Within r2SCAN+rVV10, H2S on an initially clean (110) surface of InAs (adsorbed without dissociation, 0.64/nm²) is found to have a closest bonding distance of adsorbate S to surface In of 2.77 angstrom and a largest change in S-H bond length on adsorption of 0.024 angstrom.